one-shot HSE06 on r²SCAN+rVV10 orbitals and geometries run on freestanding (010)-oriented HfO2 thin film 6 cation layers thick, cut from the ferroelectric orthorhombic Pca2_1 phase, top and bottom surfaces each losing 1 O per 26 Å² cell and gaining 2 Cl per O lost, polar direction c (remark: not checked against measurements; the k-mesh can miss a band edge) finished: E_ea relative to the bulk conduction-band edge (mean of both sides) = 3.40 eV
r²SCAN with HSE06 band edges run on AlAs, Cd(Al) defect, atoms exchanged with reservoirs of the pure elements (remark: not checked against measurements) finished: defect formation energy with E_F halfway between the VBM and CBM = 1.33 eV, stable charge state q at midgap E_F = -1 e